Simulation summary

* Mg-substituted wurtzite ZnO (25% of all cation sites) with substitution limited to every second c-plane cation layer, single-domain configuration, supercell of Zn36Mg12O48, σ_ij = 0 for all components: DFT-LDA (remark: the same calculation in r2SCAN+rVV10 missed its lab check) piezoelectric coefficient d33 13.6 pm/V, piezoelectric coefficient d31 -6.4 pm/V, piezoelectric coefficient d15 -12.6 pm/V, d33,f (clamped film, along c) 6.60 pm/V
* Gd,Ti-codoped polar orthorhombic (Pca2_1) ZrO2 with Gd on 12.5% and Ti on 6.25% of the cation sites and compensating vacancies on 3.12% of the O sites, cell and ions relaxed to zero stress, single Zr26Gd4Ti2O62 SQS cell, single-domain state, 1 along the long axis, 3 along P measured from the fluorite phase: DFT-LDA (remark: not checked against measurements; the polar phase is strongly distorted) piezoelectric coefficient d33 -1.6 pm/V, piezoelectric coefficient d31 0.8 pm/V, piezoelectric coefficient d32 -0.9 pm/V, piezoelectric coefficient d15 2.2 pm/V, piezoelectric coefficient d24 12.2 pm/V, d33,f (clamped film, along c) -1.74 pm/V
* wurtzite-phase AlN in which 2.08% of the anions are replaced by carbon and 2.08% by oxygen, single-domain configuration, supercell of Al48CN46O, σ_ij = 0 for all components: r²SCAN+rVV10 (remark: this method missed its lab check) piezoelectric coefficient d33 5.0 pm/V, piezoelectric coefficient d31 -2.1 pm/V, piezoelectric coefficient d15 -2.4 pm/V, d33,f (clamped film, along c) 3.76 pm/V
* Si-alloyed polar Pca2₁ HfO2 with Si on 6.25% of cation sites, cell and ions relaxed to zero stress, single Hf30Si2O64 SQS cell, single-domain state, 1 along the long axis, 3 along P measured from the fluorite phase: GGA-PBEsol (remark: not checked against measurements; uncertain, as one strain is very soft) piezoelectric coefficient d33 -3.0 pm/V, piezoelectric coefficient d31 -7.0 pm/V, piezoelectric coefficient d32 -0.7 pm/V, piezoelectric coefficient d15 -12.3 pm/V, piezoelectric coefficient d24 10.8 pm/V
* (Ca, Si)-codoped w-AlN with Ca on 16.7% and Si on 16.7% of cation sites, single-domain, fully relaxed Al32Ca8Si8N48 supercell, one special quasi-random structure: r²SCAN (remark: the same calculation in r2SCAN+rVV10 missed its lab check; functionals disagree widely) piezoelectric coefficient d33 4.5 pm/V, d33,f (clamped film, along c) 2.93 pm/V
* In-substituted polar orthorhombic HfO2 with In on 18.8% of cation sites and 4.69% of the O sites vacant to compensate it, cell and ions relaxed to zero stress, single Hf26In6O61 SQS cell, single-domain state, 1 along the long axis, 3 along P measured from the fluorite phase: r²SCAN+rVV10 (remark: not checked against measurements; functionals disagree widely) piezoelectric coefficient d33 1.1 pm/V, d33,f (clamped film, along c) 0.85 pm/V
* Sb-substituted polar orthorhombic Hf0.5Zr0.5O2 with Sb on 12.5% of cation sites and 3.12% of the O sites vacant to compensate it, cell and ions relaxed to zero stress, single Hf14Zr14Sb4O62 SQS cell, single-domain state, 1 along the long axis, 3 along P measured from the fluorite phase: r²SCAN+rVV10 (remark: not checked against measurements; uncertain, as one strain is very soft; functionals disagree widely) piezoelectric coefficient d33 -5.2 pm/V
* (In, Gd)-codoped w-AlN with In on 4.17% and Gd on 4.17% of cation sites, single-domain, fully relaxed Al44In2Gd2N48 supercell, one special quasi-random structure: GGA-PBEsol (remark: the same calculation in r2SCAN+rVV10 missed its lab check) piezoelectric coefficient d33 6.8 pm/V, piezoelectric coefficient d31 -2.9 pm/V, piezoelectric coefficient d15 -3.7 pm/V, d33,f (clamped film, along c) 4.87 pm/V
* Sc-substituted polar orthorhombic ZrO2 with Sc on 18.8% of cation sites and 4.69% of the O sites vacant to compensate it, cell and ions relaxed to zero stress, single Zr26Sc6O61 SQS cell, single-domain state, 1 along the long axis, 3 along P measured from the fluorite phase: r²SCAN+rVV10 (remark: not checked against measurements; a more distorted form of the stress-free polar phase is lower; functionals disagree widely) piezoelectric coefficient d33 -0.1 pm/V, d33,f (clamped film, along c) -0.12 pm/V
* Pca21-phase HfO2 in which Zr fills adjacent cation planes normal to a in turn, on 50% of the cation sites, fully relaxed Hf16Zr16O64 supercell, single-domain, x_1 along the long axis and x_3 along P, with P referenced to fluorite: DFT-LDA (remark: not checked against measurements) piezoelectric coefficient d33 -3.0 pm/V, piezoelectric coefficient d31 -1.0 pm/V, piezoelectric coefficient d32 -2.3 pm/V, piezoelectric coefficient d15 -1.8 pm/V, piezoelectric coefficient d24 8.0 pm/V, d33,f (clamped film, along c) -4.20 pm/V
* polar o-ZrO2 co-doped with cation-site Sc (6.25%) and anion-site F (3.12%), cell and ions relaxed to zero stress, single Zr30Sc2O62F2 SQS cell, single-domain state, 1 along the long axis, 3 along P measured from the fluorite phase: HSE (remark: not checked against measurements) piezoelectric coefficient d33 -1.4 pm/V, piezoelectric coefficient d31 -4.4 pm/V, piezoelectric coefficient d32 -2.5 pm/V, piezoelectric coefficient d15 -4.4 pm/V, piezoelectric coefficient d24 6.5 pm/V, d33,f (clamped film, along c) -3.30 pm/V
* Hf0.5Zr0.5O2, polar orthorhombic phase (Pca21), cell and ions relaxed to zero stress, single Hf16Zr16O64 SQS cell, single-domain state, 1 along the long axis, 3 along P measured from the fluorite phase: r²SCAN (remark: not checked against measurements) piezoelectric coefficient d33 -1.7 pm/V, piezoelectric coefficient d31 -3.6 pm/V, piezoelectric coefficient d32 -2.3 pm/V, piezoelectric coefficient d15 -3.3 pm/V, piezoelectric coefficient d24 7.4 pm/V, d33,f (clamped film, along c) -3.48 pm/V
* wurtzite polymorph of GaN with 4.17 vacancies per 100 cation sites charge-balanced by 4.17 vacancies per 100 N sites, single-domain configuration, supercell of Ga46N46, σ_ij = 0 for all components: r²SCAN (remark: not checked against measurements) piezoelectric coefficient d33 2.6 pm/V, piezoelectric coefficient d31 -2.1 pm/V, piezoelectric coefficient d15 -3.5 pm/V, d33,f (clamped film, along c) 1.61 pm/V
* polar orthorhombic (Pca21) Hf0.5Zr0.5O2 with Pb on 9.38% of the cation sites and compensating vacancies on 4.69% of the O sites, stress-free, one quasi-random Zr15Hf14Pb3O61 cell, single domain, axis 1 the long one and 3 along the polarization as counted from fluorite: r²SCAN (remark: not checked against measurements) piezoelectric coefficient d33 -2.4 pm/V, piezoelectric coefficient d31 -3.7 pm/V, piezoelectric coefficient d32 -6.4 pm/V, piezoelectric coefficient d15 -6.4 pm/V, piezoelectric coefficient d24 7.5 pm/V, d33,f (clamped film, along c) -5.22 pm/V
* BeO (wurtzite), Mg content 4.17% of cation sites, single-domain, fully relaxed Be46Mg2O48 supercell, one special quasi-random structure: GGA-PBEsol (remark: not checked against measurements) piezoelectric coefficient d33 1.6 pm/V, piezoelectric coefficient d31 -0.8 pm/V, piezoelectric coefficient d15 -0.9 pm/V, d33,f (clamped film, along c) 1.25 pm/V
* GaN (wurtzite), Dy content 4.17% of cation sites, single-domain, fully relaxed Ga46Dy2N48 supercell, one special quasi-random structure: HSE (remark: the same calculation in r2SCAN+rVV10 missed its lab check) piezoelectric coefficient d33 3.3 pm/V, piezoelectric coefficient d31 -1.6 pm/V, piezoelectric coefficient d15 -3.3 pm/V, d33,f (clamped film, along c) 2.37 pm/V